{"formula": "tetragonal Au₅Ni", "sg": "P4/mmm, no. 123", "xc": "PET-OMat-S (machine-learned potential)", "elastic tensor component C44 [GPa]": 25.97, "Poisson's ratio from the Hill-averaged bulk and shear moduli": 0.441, "isotropic aggregate V_P [km/s]": 3.091, "v_t (polycrystal) [km/s]": 1.004, "Debye temperature Θ_D from the average sound velocity [K]": 133.2}
{"formula": "Ga2AlAsSb2", "sg": "I-4m2", "xc": "PET-OMat-S (machine-learned potential)", "elastic tensor component C44 [GPa]": 11.92, "Poisson's ratio from the Hill-averaged bulk and shear moduli": 0.378, "isotropic aggregate V_P [km/s]": 3.564, "v_t (polycrystal) [km/s]": 1.576, "Debye temperature Θ_D from the average sound velocity [K]": 188.1}
{"formula": "HfTiN", "sg": "P3m1", "xc": "GGA-PBEsol", "elastic tensor component C44 [GPa]": 16.95, "direction-averaged Drude plasma frequency [eV]": 3.932, "bare in-plane plasma frequency ω_p,ab [eV]": 3.797, "free-carrier plasma energy in the c direction [eV]": 4.188, "ρ × λ (directional average) [10⁻¹⁶ Ω m²]": 9.138, "basal-plane ρλ [10⁻¹⁶ Ω m²]": 9.790}
{"formula": "Na3Ag3Sb2", "sg": "R-3m", "xc": "GGA-PBEsol", "elastic tensor component C44 [GPa]": 11.72, "Poisson's ratio from the Hill-averaged bulk and shear moduli": 0.297, "isotropic aggregate V_P [km/s]": 3.029, "v_t (polycrystal) [km/s]": 1.627, "Debye temperature Θ_D from the average sound velocity [K]": 185.1}
{"formula": "hexagonal Sc₂NS", "sg": "P6₃/mmc, no. 194", "xc": "PET-OMat-S (machine-learned potential)", "elastic tensor component C44 [GPa]": 101.6, "Poisson's ratio from the Hill-averaged bulk and shear moduli": 0.219, "isotropic aggregate V_P [km/s]": 8.151, "v_t (polycrystal) [km/s]": 4.891, "Debye temperature Θ_D from the average sound velocity [K]": 660.5}
{"formula": "rhombohedral Ca₂ScIO₆", "sg": "R3, no. 146", "xc": "SevenNet-0 (machine-learned potential)", "elastic tensor component C44 [GPa]": 26.81, "Poisson's ratio from the Hill-averaged bulk and shear moduli": 0.321, "isotropic aggregate V_P [km/s]": 4.878, "v_t (polycrystal) [km/s]": 2.503, "Debye temperature Θ_D from the average sound velocity [K]": 344.9}
{"formula": "cubic Ti₂NbIn", "sg": "Fm3̄m, no. 225", "xc": "GGA-PBEsol", "elastic tensor component C44 [GPa]": 64.49, "direction-averaged Drude plasma frequency [eV]": 4.263, "ρ × λ (directional average) [10⁻¹⁶ Ω m²]": 10.21, "Poisson's ratio from the Hill-averaged bulk and shear moduli": 0.336, "isotropic aggregate V_P [km/s]": 5.302, "v_t (polycrystal) [km/s]": 2.637}
{"formula": "CdPtSn", "sg": "F-43m", "xc": "GGA-PBEsol", "elastic tensor component C44 [GPa]": 27.45, "direction-averaged Drude plasma frequency [eV]": 7.430, "ρ × λ (directional average) [10⁻¹⁶ Ω m²]": 9.556, "Poisson's ratio from the Hill-averaged bulk and shear moduli": 0.390, "isotropic aggregate V_P [km/s]": 3.596, "v_t (polycrystal) [km/s]": 1.527}
{"formula": "hexagonal InLuZn", "sg": "P6̄2m, no. 189", "xc": "GGA-PBEsol", "elastic tensor component C44 [GPa]": 63.00, "Poisson's ratio from the Hill-averaged bulk and shear moduli": 0.237, "isotropic aggregate V_P [km/s]": 3.909, "v_t (polycrystal) [km/s]": 2.295, "Debye temperature Θ_D from the average sound velocity [K]": 276.7}
{"formula": "trigonal Sn₂Ge₇Si₃", "sg": "P3m1, no. 156", "xc": "SG4", "elastic tensor component C44 [GPa]": 32.49, "Poisson's ratio from the Hill-averaged bulk and shear moduli": 0.269, "theoretical Vickers hardness (H_v, empirical model) [GPa]": 5.493, "isotropic aggregate V_P [km/s]": 4.867, "v_t (polycrystal) [km/s]": 2.736, "Debye temperature Θ_D from the average sound velocity [K]": 315.8}
{"formula": "RbNa5P2", "sg": "P3m1", "xc": "PET-OMat-S (machine-learned potential)", "elastic tensor component C44 [GPa]": 8.99, "Poisson's ratio from the Hill-averaged bulk and shear moduli": 0.230, "isotropic aggregate V_P [km/s]": 3.868, "v_t (polycrystal) [km/s]": 2.292, "Debye temperature Θ_D from the average sound velocity [K]": 249.6}
{"formula": "rhombohedral Li₄SrAs₂", "sg": "R3̄m, no. 166", "xc": "MACE-MPA-0 (machine-learned potential)", "elastic tensor component C44 [GPa]": 22.41, "Poisson's ratio from the Hill-averaged bulk and shear moduli": 0.194, "isotropic aggregate V_P [km/s]": 4.903, "v_t (polycrystal) [km/s]": 3.022, "Debye temperature Θ_D from the average sound velocity [K]": 370.1}
{"formula": "hexagonal Ti₄AgInN₂", "sg": "P6̄m2, no. 187", "xc": "PET-OMat-S (machine-learned potential)", "elastic tensor component C44 [GPa]": 60.33, "Poisson's ratio from the Hill-averaged bulk and shear moduli": 0.267, "isotropic aggregate V_P [km/s]": 5.932, "v_t (polycrystal) [km/s]": 3.347, "Debye temperature Θ_D from the average sound velocity [K]": 458.0}
{"formula": "tetragonal NiZnGe", "sg": "P4/nmm, no. 129", "xc": "MACE-MPA-0 (machine-learned potential)", "elastic tensor component C44 [GPa]": 25.31, "Poisson's ratio from the Hill-averaged bulk and shear moduli": 0.363, "isotropic aggregate V_P [km/s]": 4.145, "v_t (polycrystal) [km/s]": 1.920, "Debye temperature Θ_D from the average sound velocity [K]": 263.3}
{"formula": "tetragonal CdIn₂GeSb₄", "sg": "I4̄2m, no. 121", "xc": "PET-OMat-S+D3(BJ) (machine-learned potential)", "elastic tensor component C44 [GPa]": 20.09, "highest Γ-point phonon frequency of the simulation cell [cm^-1]": 208.8, "Poisson's ratio from the Hill-averaged bulk and shear moduli": 0.346, "isotropic aggregate V_P [km/s]": 3.340, "v_t (polycrystal) [km/s]": 1.620, "Debye temperature Θ_D from the average sound velocity [K]": 168.5}
{"formula": "CaLuS2", "sg": "P4/mmm", "xc": "PET-MAD-S 1.6 (machine-learned potential)", "elastic tensor component C44 [GPa]": 31.64, "Poisson's ratio from the Hill-averaged bulk and shear moduli": 0.266, "isotropic aggregate V_P [km/s]": 5.077, "v_t (polycrystal) [km/s]": 2.867, "Debye temperature Θ_D from the average sound velocity [K]": 344.3}
{"formula": "Pb4SSe2Te", "sg": "P4/mmm", "xc": "PET-OMat-S (machine-learned potential)", "elastic tensor component C44 [GPa]": 9.61, "Poisson's ratio from the Hill-averaged bulk and shear moduli": 0.295, "isotropic aggregate V_P [km/s]": 2.991, "v_t (polycrystal) [km/s]": 1.614, "Debye temperature Θ_D from the average sound velocity [K]": 171.2}
{"formula": "rhombohedral Ge₂Sn₂S₃Se", "sg": "R3m, no. 160", "xc": "PET-OMAD-S (machine-learned potential)", "elastic tensor component C44 [GPa]": 35.81, "Poisson's ratio from the Hill-averaged bulk and shear moduli": 0.284, "isotropic aggregate V_P [km/s]": 3.742, "v_t (polycrystal) [km/s]": 2.054, "Debye temperature Θ_D from the average sound velocity [K]": 242.9}
{"formula": "ZrTi2W", "sg": "P4/mmm", "xc": "PET-OMat-S (machine-learned potential)", "elastic tensor component C44 [GPa]": 23.78, "Poisson's ratio from the Hill-averaged bulk and shear moduli": 0.379, "isotropic aggregate V_P [km/s]": 4.186, "v_t (polycrystal) [km/s]": 1.848, "Debye temperature Θ_D from the average sound velocity [K]": 235.7}
{"formula": "trigonal Mg₂LaAs₂", "sg": "P3̄m1, no. 164", "xc": "PET-OMAD-S (machine-learned potential)", "elastic tensor component C44 [GPa]": 40.00, "Poisson's ratio from the Hill-averaged bulk and shear moduli": 0.264, "isotropic aggregate V_P [km/s]": 4.626, "v_t (polycrystal) [km/s]": 2.618, "Debye temperature Θ_D from the average sound velocity [K]": 301.7}
{"formula": "tetragonal MgCd₄S₃Te₂", "sg": "I4̄m2, no. 119", "xc": "PET-OMat-S (machine-learned potential)", "elastic tensor component C44 [GPa]": 20.40, "Poisson's ratio from the Hill-averaged bulk and shear moduli": 0.344, "isotropic aggregate V_P [km/s]": 3.737, "v_t (polycrystal) [km/s]": 1.824, "Debye temperature Θ_D from the average sound velocity [K]": 197.3}
{"formula": "CdLa2SiO6", "sg": "R-3", "xc": "MACE-MPA-0 (machine-learned potential)", "elastic tensor component C44 [GPa]": 29.99, "Poisson's ratio from the Hill-averaged bulk and shear moduli": 0.372, "isotropic aggregate V_P [km/s]": 5.332, "v_t (polycrystal) [km/s]": 2.408, "Debye temperature Θ_D from the average sound velocity [K]": 347.0}
{"formula": "tetragonal Au₃Zn", "sg": "P4/mmm, no. 123", "xc": "PET-OMAD-S (machine-learned potential)", "elastic tensor component C44 [GPa]": 41.95, "Poisson's ratio from the Hill-averaged bulk and shear moduli": 0.437, "isotropic aggregate V_P [km/s]": 3.229, "v_t (polycrystal) [km/s]": 1.083, "Debye temperature Θ_D from the average sound velocity [K]": 145.4}
{"formula": "CaLa2Zn3", "sg": "P4/mmm", "xc": "PET-MAD-S 1.6 (machine-learned potential)", "elastic tensor component C44 [GPa]": 24.29, "Poisson's ratio from the Hill-averaged bulk and shear moduli": 0.297, "isotropic aggregate V_P [km/s]": 3.422, "v_t (polycrystal) [km/s]": 1.838, "Debye temperature Θ_D from the average sound velocity [K]": 206.9}